Simulation summary

According to DFT (PBEsol), Zr(Co) in L12 TaCo3 (1 in every 24 substituted) has a substitutional energy of 1.66 eV. According to GAM, CuAl2-type CuIn2 (space group I4/mcm, tetragonal) has a density of electronic states g(E) within roughly 0.4 eV on either side of the Fermi level of 0.362 states/eV per atom. According to DFT (r2SCAN), PdPt2Si2 (space group P4/mbm, tetragonal) has a D_calc of 12.79 g/cc, an average distance from each atom to its closest neighbor of 2.530 angstrom, a unit-cell edge length a of 6.859 angstrom, a c-axis lattice parameter of 3.052 angstrom and a mean Pt–neighbor distance (13 nearest neighbors) of 2.786 angstrom. At the r2SCAN+SOC level, Va(Bi)^0 in Ba2Cu3BiO6 (space group P4/mmm, tetragonal) (supercell size: 48 atoms, reference: pure elements) (remark: doubtful: it includes the strain energy of another functional's geometry) shows a ΔEf of 3.45 eV. According to DFT (PBEsol), Ni4Pd3Al (space group Fmmm, orthorhombic) has a spin polarization around the Fermi energy of -34.16 % and a max. atomic spin moment ms of 0.443 μ_B. At the HSEsol level, the (010) AgCuNiSn surface (space group Ama2, orthorhombic) (8.9 Å thick) shows an electron work function of 4.49 eV. According to SevenNet-l3i5 (machine-learned potential), a neutral N vacancy (site 3 of 3) in Nb4VC2N3 (space group Amm2) (50-atom cell, from the pure elements) has a ΔEf of 2.09 eV. At the PBEsol+DMFT level, O(C) in MgFe3C (space group R-3m, rhombohedral) (1 in every 7 substituted) shows a largest long-lived d-shell local moment in the paramagnetic state of 1.214 μ_B and a largest unscreened (instantaneous) d-shell local moment of 2.044 μ_B. According to PET-OMAD-S (machine-learned potential), Al(Sc)^0 in ScAu4Zn2Al (space group R-3m, rhombohedral) (supercell size: 32 atoms, reference: pure elements) has a ΔEf of 1.60 eV. According to hybrid DFT (HSE06), Co(Zn)^0 in ScCo4Zn (space group F-43m, cubic) (24-atom simulation cell) has a density of electronic states g(E) within roughly 0.4 eV on either side of the Fermi level of 0.371 states/eV per atom, a spin polarization around the Fermi energy of -25.79 %, a total magnetic moment per cell of 24.56 μ_B and a max. atomic spin moment ms of 1.894 μ_B. At the DFT (r2SCAN) level, Va(Ge)^0 (site 2 of 11) in ordered Ge0.6875Si0.3125 (space group P3m1, trigonal) (48-atom simulation cell) shows a mean outward NN displacement Δr around the defect of -0.377 angstrom and a greatest distance moved by any host atom of 0.436 angstrom. According to HISS, the (100) SrAgTeF surface (space group P4/nmm, tetragonal) (6.4 Å thick) has a calculated smallest direct gap of 1.368 eV. According to hybrid DFT (HSE06), the (11-20) Zr2Ni3CuGa2 surface (space group P3m1, trigonal) (8.2 Å thick) has a calculated bandgap of 0.00 eV. According to WC, the (11-20) Ba2TlPCl2 surface (space group P-6m2, hexagonal) (8.9 Å thick) has an ionization potential (IP) of 2.89 eV. According to DFT (r2SCAN), Cd(Ca) in CaFePN (space group P4/nmm, tetragonal) (1 in every 8 substituted) has a substitutional energy of 3.94 eV. According to hybrid DFT (HSE06), Cd(Mg) (site 2 of 2) in Mg2Zn5S7 (space group R3m, rhombohedral) (1 in every 6 substituted) (remark: doubtful: it includes the strain energy of another functional's geometry) has a substitutional energy of 1.64 eV.